Computed values

| Crystal | Symmetry | Case | Method | Remark | Result |
|---|---|---|---|---|---|
| single N adatom on uncoated InP(110) | - | - | r2SCAN+rVV10 | not checked against measurements; one such structure, met by chance | adsorption energy from the free atom, once it has entered or rearranged the surface -3.266 eV |
| glassy TiSi2O6 | - | one triplet O2 molecule, at one cell's bottleneck, in a ring of 3 Ti, 3 Si and 6 O atoms, centred 2.09 Å from the nearest atom of the undisturbed glass, closest contact O to O 2.54 Å | r2SCAN+rVV10 | a learned potential made the glass; the search can miss sites where the gas takes an electron or reacts | hopping distance for the barrier crossing 6.9 Å; greatest start-to-end displacement of an atom of the glass matrix in the activated hop 0.1 Å; ΔE‡ for that one hop from the shallower to the deeper site (coarser settings) 0.86 eV; energy barrier for that single jump from its lower-energy side at coarser settings 1.04 eV |
| the reaction Al(CH3CH(CH2)CH3)3* → Al(CH3CH(CH2)CH3)2* + CH3CH(CH2)CH3* on Al/Sc-terminated Al3Sc(111) precovered with 2.0 acac per nm² | - | 2.03 nm² cell, acac: acetylacetonate | harmonic transition-state theory on RPBE//rev-vdW-DF2 | the layer rearranges into a higher form than its reference, and a lower one may exist; may be too fast, as any rise to the separated fragments isn't counted | log10 of the unblocked reaction probability per gas-surface encounter at 300 °C (no blocking by the layer) -25.7 |
| amorphous In-Ga-Zn oxide (In:Ga:Zn = 5:1:3) | - | O vacancy holding one H (charge 0; as H on metal; the missing O was bonded to 1 Ga and 2 Zn; nearest metals Zn at 1.6 Å, Zn at 2.0 Å, Ga at 2.3 Å, In at 3.1 Å and Ga at 3.4 Å) | HSE06 on r2SCAN geometries | not checked against measurements; a learned potential made the glass; it may ionize in a larger cell; this form is never the stable one in HSE06 | rms width of the whole ESR spectrum from In, Ga and H hyperfine coupling 70.2 mT; RMS field spread σB of the whole In, Ga and H EPR hyperfine pattern about its center of gravity (largest single-nucleus contribution excluded) 48.1 mT; normalized participation ratio of the spin density (~170-atom cell) 0.053 |
| amorphous indium-gallium oxide (3:1 In:Ga) | - | O atom (bonded to 4 In; 3.53 Å from the defect) at interstitial H (charge +1; as a hydroxyl; nearest metals In at 2.7 Å, In at 2.7 Å, In at 2.8 Å, In at 2.9 Å and In at 3.0 Å) | r²SCAN | not checked against measurements; a learned potential made the glass; includes a lasting rearrangement of the glass; without the cell's charged background, about 0.2 eV higher per unit of positive charge; with the core hole its sign may differ | O 1s binding energy shift in the initial-state approximation, relative to the O mean in the pristine film 0.12 eV; initial-state chemical shift of the O 1s XPS binding energy from the same atom's defect-free value -0.03 eV |
| H loss from adsorbed SiH2I2 to give SiHI2* and H* on the Co/Si termination of CoSi(100) after preadsorption of 8.5 Cl atoms nm⁻² | - | in-plane cell area 1.17 nm² | rev-vdW-DF2 | this method missed its lab check on clean surfaces' barriers; the surface itself rearranges; it may split as it lands; the layer rearranges into a higher form than its reference, and a lower one may exist | Ea from the adsorbed reactant 1.70 eV |
| a-In-Mg-O (In:Mg = 5:1) containing an H_i defect | - | EF at the CBM, referenced to ½H2 | HISS | a learned potential made the glass; the activation energy is too high, to judge by measurements on In-Ga-Zn oxides | standard deviation over samples of the lowest formation energy plus long-range migration barrier, charge +1 0.18 eV |
| amorphous In-Zn oxide (In:Zn = 2:1) | - | O atom (bonded to 4 In; 3.80 Å from the defect) at interstitial H (charge +1; as a hydroxyl; nearest metals In at 2.6 Å, In at 2.6 Å, In at 2.9 Å, In at 3.4 Å and In at 3.5 Å) | r²SCAN | such values missed their lab check; a learned potential made the glass | ¹⁷O quadrupolar coupling constant C_Q -0.56 MHz; ηQ 0.36 |
| 4H-carborundum | P63mc | defect pair of an oxygen interstitial and aluminum incorporated on the silicon sublattice, 4H, q = +1, Cs symmetry | HSE06 at r2SCAN's lattice | - | oxygen–carbon bond distance in the defect center 1.308 Å; aluminum–oxygen bond distance in the defect center 1.936 Å |
| niobium disilicide | P6222 | freestanding 0.58-nm-diameter nanowire oriented along the [10-10] direction, modeled as a periodic Nb5Si10 cell of 15 atoms | PBEsol + non-self-consistent spin-orbit coupling on rescaled r2SCAN geometries | partly reconstructed from the ideal cut | Fermi-level DOS per atom 0.521 states/(eV atom) |
| gallium(III) nitride | - | defect pair of sulfur incorporated on the nitrogen sublattice and oxygen incorporated on the nitrogen sublattice, spin-polarized, total moment 1 μB at charge state +1 and 0 μB at charge state 0 | HISS | one charge is never the lowest (negative U); the pair isn't bound at some charges; one vibration describes it poorly; such barriers missed their lab check, and real ones can be far lower | classical electron trapping barrier from configuration-coordinate potential energy curves, defect charge +1 before capture 0.08 eV; Marcus barrier for electron capture in charge state +1 0.05 eV; classical activation energy for hole capture at charge 0, from the CC diagram 1.35 eV; ΔEb for h⁺ capture (Marcus), initial charge state 0 0.86 eV |
| the reaction Rh(MeCp)(chd)* → Rh(cyclo[CH2CHCHCHCHCH])(MeCp)* + H* on Rh(211) precovered with 7.3 CO per nm² | - | 1.78 nm² cell, chd: 1,3-cyclohexadiene | RPBE//rev-vdW-DF2 | the barrier may be too low, as DFT didn't follow the whole path; the reactant is unbound in this method, so this means little | Ea from the adsorbed reactant 0.81 eV |
| amorphous gallium-zinc oxide (5:1 Ga:Zn) | - | O atom (bonded to 3 Ga; 2.94 Å from the defect) at an O vacancy (charge +2; the missing O was bonded to 3 Ga; nearest metals Ga at 2.1 Å, Ga at 2.6 Å, Ga at 2.7 Å, Ga at 2.9 Å and Ga at 3.8 Å) | r²SCAN | such values missed their lab check; a learned potential made the glass; includes a lasting rearrangement of the glass | ¹⁷O quadrupolar coupling constant C_Q 6.74 MHz; ηQ 0.40 |
| boron monophosphide | F-43m | Ga_P at the B core of the 30° Shockley partial dislocation, Burgers vector 1/6⟨112⟩, line along ⟨110⟩, glide plane (111), core structure: glide set, with its core atoms paired along the line, one defect per 12.8 Å of line | r²SCAN | not checked against measurements | charge transition level ε(0/-1) at the dislocation core, relative to the bulk VBM 1.02 eV; Fermi level above the bulk VBM at which the defect in the bulk changes between charge states +1 and 0 0.01 eV; Fermi level above the bulk VBM at which the defect in the bulk changes between charge states 0 and -1 0.40 eV; Fermi level above the bulk VBM at which the defect in the bulk changes between charge states -1 and -2 1.00 eV |
| reaction AlH2(CH3O)* → AlH(CH3O)* + H* on Al-terminated D023-ZrAl3(110) | - | - | rev-vdW-DF2 | this method missed its lab check | Ea from the adsorbed reactant 0.26 eV; apparent activation energy relative to the gas-phase reactant -2.25 eV |
| amorphous In-Ga oxide (In:Ga = 2:1) | - | O atom (bonded to 3 In and 1 Ga; 2.35 Å from the defect) at an O vacancy holding two H (charge +2; as one H on metal and a hydroxyl; the missing O was bonded to 1 In and 2 Ga; nearest metals Ga at 2.0 Å, Ga at 2.1 Å, In at 2.4 Å, In at 3.0 Å and Ga at 3.7 Å) | LAK on r2SCAN geometries | such values missed their lab check; a learned potential made the glass | ¹⁷O quadrupolar coupling constant C_Q 3.30 MHz |